[harmonic transition-state theory on r²SCAN+rVV10//rev-vdW-DF2] surface decomposition of Ti(CH3)2* to Ti(CH2)(CH3)* + H* on the Al termination of Al3Ti(110) (remark: the same calculation in rev-vdW-DF2 missed its lab check on barriers; may include the slab's own magnetism; the barrier may be too low, as DFT didn't follow the whole path): log10 of the reverse rate constant in s⁻¹ at 300 °C, per site at unit coverages = 7.6
[RPBE//rev-vdW-DF2] SiFCH3(ads) → CH3(ads) + SiF(ads) on Mo3Si(110) with Si termination: activation energy from the adsorbed reactant = 1.09 eV